HISS gives the iron interstitial (Fe_i) in α-aluminum(III) oxide (overall spin moment 1 μB when the defect charge is +3, 0 μB when it is +2) (remark: the spin is unsure; such values missed their lab check) an E(q = +3, R_eq of q = +2) − E(q = +3, R_eq of q = +3) of 1.23 eV, a mean number of phonons emitted (Huang–Rhys factor) on relaxing in charge state +3 from the charge +2 geometry of 14, an effective vibrational energy ħΩ of the charge +3 state along the +3/+2 configuration coordinate of 79 meV, an E(q = +2, R_eq of q = +3) − E(q = +2, R_eq of q = +2) of 1.25 eV, a mean number of phonons emitted (Huang–Rhys factor) on relaxing in charge state +2 from the charge +3 geometry of 14 and an effective vibrational energy ħΩ of the charge +2 state along the +3/+2 configuration coordinate of 79 meV.
PBEsol on HSE06 geometries predicts that the silicon-oxygen pair (Si_Hf–O_i) in ferroelectric orthorhombic hafnium(IV) oxide (charge -1, spin 1/2, about C1 symmetry, nucleus: Hf with 8 O at 2.12 to 2.44 Å, 2.26 Å from the atom with the most spin) (remark: this charge is never the stable one; the electron may be partly the host's own; the isotropic part lacks core polarization) has an isotropic hyperfine coupling constant of ¹⁷⁷Hf of -13.4 MHz and a dipolar ¹⁷⁷Hf hyperfine coupling constant T (A∥ = a_iso + 2T) of -0.64 MHz.
HSE06 gives the zirconium-zirconium pair (ZrSi–ZrSi) in low quartz (silicon(IV) oxide) (charge -1, spin 1/2, about C1 symmetry, nucleus: Zr with 4 O at 1.93 to 1.97 Å, part of the defect, 3.06 Å from the atom with the most spin) (remark: hardly checked against measurements for such a metal; a lower, rearranged state exists; much of the isotropic part may be the PAW potential's error; the isotropic part is numerically unsure by about 3 MHz; the orbital term is left out, and may be large; the isotropic part lacks core polarization) a ⁹¹Zr hyperfine interaction tensor eigenvalue closest to zero of -65.6 MHz, a ⁹¹Zr principal hyperfine coupling constant of intermediate magnitude of -75.8 MHz and a zirconium-91 principal hyperfine coupling (largest in magnitude) of -116 MHz.
r2SCAN predicts that an O atom (bonded to 2 Ga and 1 Zn; 2.73 Å from the defect) at an O vacancy holding two H (charge 0; as two H on metals; the missing O was bonded to 3 Ga; nearest metals Ga at 2.1 Å, Ga at 2.3 Å, Ga at 2.9 Å, Zn at 3.0 Å and Ga at 3.2 Å) in a-InGaZnO (In:Ga:Zn = 1:4:1) (remark: such values missed their lab check; a learned potential made the glass; includes a lasting rearrangement of the glass) has a C_Q(¹⁷O) of 4.05 MHz and an electric-field-gradient (EFG) asymmetry η of 0.58.
HSE06 gives oxygen at an interstitial site near the junction of monoclinic-phase HfO2(001) and amorphous SiO2 (2.1 Å into the monoclinic HfO2 from interface 1, bonded to 1 O at charge +2, bonded to 1 Hf + 2 Si at charge -2) (remark: one site in one model; its depth differs with its charge; this method missed its lab check) a Fermi-contact term A_iso for O-17, atom of highest spin density, q = +1 of -45.5 MHz.
optB88-vdW//rev-vdW-DF2 gives the reaction CH3C* + O* → CH2C* + OH* on the Ir(100) surface (remark: the same calculation in rev-vdW-DF2 missed its lab check) an activation energy relative to the separately adsorbed reactants of 0.90 eV.
rev-vdW-DF2 predicts that the reaction N2H4* → 2 NH2* on Ru(0001) precovered with 2.9 tmm per nm² (1.02 nm² cell, tmm: trimethylenemethane) (remark: this method missed its lab check on clean surfaces' barriers) has an E_TS − E_IS, with the adsorbed reactant as initial state of 0.36 eV, an E_a of the reverse step, with the products adsorbed apart as the reference of 2.09 eV and an E_TS(covered) − E_TS(clean), both relative to the gas phase of 1.13 eV.
HSE06 on r²SCAN geometries predicts that an O atom (bonded to 2 Ga and 1 Zn; 3.24 Å from the defect) at an O vacancy (charge +2; the missing O was bonded to 1 In, 1 Ga and 1 Zn; nearest metals Ga at 2.4 Å, In at 2.5 Å, Zn at 2.6 Å, Ga at 2.8 Å and Zn at 3.3 Å) in reduced-density amorphous InGaZnO4 (ρ = 5.24 g cm⁻³) (remark: such values missed their lab check; a learned potential made the glass) has a C_Q(¹⁷O) of 5.83 MHz.
PBEsol ΔSCF on r²SCAN geometries predicts that B on Ga's site next to Zn on Ga's site in zinc-blende GaAs in F-43m (charge -1, atom: B with 4 As at 2.15 to 2.18 Å, part of the defect) (remark: such values missed their lab check, which had only other elements; one k-point can split like atoms by about 0.3 eV) has a B 1s XPS chemical shift vs. B on the Ga site (q = 0) of -0.27 eV.
r²SCAN on HSE06 geometries predicts that Mg on Ga's site next to Si on Ga's site in β-Ga2O3 in C2/m (charge +1, spin 1/2, on the Ga site with 4 O at a mean 1.84 Å and the Ga site with 6 O at a mean 2.00 Å, about C1 symmetry, nucleus: Mg with 6 O at 2.00 to 2.14 Å, part of the defect, 2.14 Å from the atom with the most spin) (remark: the isotropic part lacks core polarization) has an isotropic HFCC of magnesium-25 of 1.68 MHz and a ²⁵Mg axial hyperfine parameter b (A∥ = a + 2b) of -0.19 MHz.
r²SCAN on HSE06 geometries gives Si on Zr's site next to Sr on Zr's site in monoclinic ZrO2 in P21/c (charge -1, spin 1/2, about C1 symmetry, nucleus: Zr with 7 O at 2.03 to 2.24 Å, 2.21 Å from the atom with the most spin) (remark: this charge is never the stable one; the isotropic part is numerically unsure by about 3 MHz; the isotropic part lacks core polarization; in a test radical the isotropic part was over 25% off the all-electron value) a ⁹¹Zr isotropic hyperfine coupling constant of 7.24 MHz.
ωB97M-V//ωB97X-D3(BJ) gives the gas-phase dissociation GaMe2(NiPr2)⁺ → GaMe2 + NiPr2⁺ (rearranged) (remark: not checked against measurements) a dissociation energy at 0 K of 0.93 eV.